DFT results

r2SCAN+rVV10 run on (0001)-oriented TlHoTe2 surface in R-3m, against: TiO2 (remark: 4f levels left out) finished: VBM depth below vacuum (semi-local functional) = 3.30 eV, electron affinity (semilocal DFT) = 2.55 eV
DFT-r2SCAN run on (101)-oriented K5DyO4 surface in Pmmn (remark: 4f levels left out) finished: VBM depth below vacuum (semi-local functional) = 2.79 eV, electron affinity (semilocal DFT) = 0.28 eV
r2SCAN+rVV10 run on CsCaNdTe3 in Pmmn, (010) surface (remark: about 2.3 eV more on a face of like energy; 4f levels left out) finished: VBM depth below vacuum (semi-local functional) = 1.98 eV, electron affinity (semilocal DFT) = 0.49 eV
r2SCAN+rVV10 run on (001)-oriented Ta2O3(OH)4·5H2O surface in C2 (remark: from the mean of two faces 0.4 eV apart) finished: VBM depth below vacuum (semi-local functional) = 7.38 eV, electron affinity (semilocal DFT) = 3.05 eV
r2SCAN+rVV10 run on (110)-oriented Cs6ZrTeF8 surface in Fm-3m (remark: about 1.5 eV more on a face of like energy; the crystal distorts in a learned potential) finished: VBM depth below vacuum (semi-local functional) = 2.02 eV, electron affinity (semilocal DFT) = 0.09 eV
r2SCAN+rVV10 run on (100)-oriented Na2MgB4C4 surface in P2/c finished: VBM depth below vacuum (semi-local functional) = 3.16 eV, electron affinity (semilocal DFT) = 1.90 eV
r2SCAN+rVV10 run on tetragonal NbO(PO4), (001) facet finished: VBM depth below vacuum (semi-local functional) = 9.36 eV, electron affinity (semilocal DFT) = 5.59 eV
r2SCAN+rVV10 run on (100)-oriented Li2SiSe3 surface in Cmc21, against: water finished: VBM depth below vacuum (semi-local functional) = 5.85 eV, electron affinity (semilocal DFT) = 3.15 eV
r2SCAN+rVV10 run on (100)-oriented MgGeTeO6 surface in P42nm finished: VBM depth below vacuum (semi-local functional) = 8.58 eV, electron affinity (semilocal DFT) = 6.57 eV
r2SCAN+rVV10 run on (11-20)-oriented RaBON surface in R3c finished: VBM depth below vacuum (semi-local functional) = 2.04 eV, electron affinity (semilocal DFT) = -0.57 eV
r2SCAN+rVV10 run on (110)-oriented In2Si2O7 surface in C2/m finished: VBM depth below vacuum (semi-local functional) = 7.86 eV, electron affinity (semilocal DFT) = 4.23 eV
r2SCAN+rVV10 run on BaSe3 in P-421m, (100) surface finished: VBM depth below vacuum (semi-local functional) = 5.63 eV, electron affinity (semilocal DFT) = 4.31 eV